DFT results

According to DFT-r2SCAN, AgPd2F6 [P42/mnm, #136] has an in-plane (ab) hole effective mass of 3.1 mₑ.

According to DFT-r2SCAN, TiV2Sn [P42/mmc, #131] has a G of 57.6 GPa, a Young's modulus of 148 GPa, a Poisson's ratio (μ) of 0.28, a crystallographic density D_x of 6.65 g cm⁻³, a bulk modulus under hydrostatic loading of 113 GPa and a universal elastic anisotropy index of 0.33.

At the DFT-r2SCAN level, Y4GeTeS2 [P2/m, #10] shows a ħω_p (intraband, unscreened) of 3.66 eV, a lowest of the three principal unscreened plasma energies of 3.03 eV, a lowest plasmon energy of 16.89 eV, a total solar absorptance of an opaque surface of 59 %, a visible light transmittance of a 10 nm film of 50 % and an energy width ΔE of the hyperbolic window of 0.00 eV.

According to DFT-r2SCAN, RhCuZn6 [Pmm2, #25] has an ω_p of 6.30 eV, a Fermi velocity v_F (rms) of 8.66 ×10⁵ m/s, a product of resistivity and mean free path of 11.3 ×10⁻¹⁶ Ω m², a plasma frequency along the direction where it is lowest of 4.78 eV, a largest principal plasma frequency of 7.95 eV and a ρ_0λ along the best axis of 7.47 ×10⁻¹⁶ Ω m².

At the DFT-r2SCAN level, Ag7Te6F31 [P1, #1] shows an average Bader volume of Ag of 19.6 Å3, an average Bader volume of Te of 15.1 Å3 and an average Bader volume of F of 13.7 Å3.

At the DFT-r2SCAN level, YScMgAg [F-43m, #216] shows a C_abs/V of a small sphere in water (400–700 nm) of 23 μm²/μm³ and a C_abs/V of a small sphere in water (700–1350 nm) of 8.9 μm²/μm³.

According to DFT-HSE06, CuTe2Cl [P21/c, #14] has a theoretical E_g (direct) of 1.55 eV, a theoretical band gap with SOC of 1.17 eV and a theoretical lowest direct bandgap including spin-orbit interaction of 1.54 eV. When it is measured, the optical gap is 1.2 eV (single crystal, 298 K, spectral reflectance).

According to r2SCAN+rVV10, RaCaAs2 [P-6m2, #187] has a threshold photon energy ħω_ib for interband absorption of 1.61 eV, a total solar absorptance of an opaque surface of 73 %, a visible light transmittance of a 10 nm film of 58 %, an energy width ΔE of the hyperbolic window of 0.00 eV and an average interband ε₂ between 800 and 2500 nm of 0.69.

According to DFT-r2SCAN, CrNi7As2Te2 [I4/mmm] has a product of resistivity and electron mean free path along the least favourable axis of 30.9 ×10⁻¹⁶ Ω m² and a transport spin polarization of -26 %.

According to r2SCAN+rVV10, SbNSe [P21/c, #14] has a mean atoms-in-molecules (AIM) charge on Sb of 0.66 e, a mean atoms-in-molecules (AIM) charge on N of -0.02 e and a mean atoms-in-molecules (AIM) charge on Se of -0.64 e.

At the DFT-r2SCAN level, Ca2Zn3Al5 [Ibam, #72] shows an occupation n_3d per Zn atom of 9.9, an occupied Zn 3d band center relative to the Fermi level of -7.60 eV, an occupation n_3p per Al atom of 2.9 and an occupied Al 3p band center relative to the Fermi level of -2.84 eV.

According to DFT-r2SCAN, MgCo2IrC [P4/mmm] has a Co spin moment magnitude (with SOC) of 1.39 μ_B.